Calculated properties

Compound	Symmetry	System	Theory	Remark	ΔE$_{sub}$ [eV]
MnHf$_2$	Fd$\bar{3}$m, no. 227	cobalt atom occupying a manganese lattice site, 1 in 8	DFT-r2SCAN	doubtful: it includes the strain energy of another functional's geometry	-0.77
moncheite (PtTe$_2$)	-	arsenic atom occupying a tellurium lattice site, 1 in 18	rSCAN	doubtful: it includes the strain energy of another functional's geometry	0.24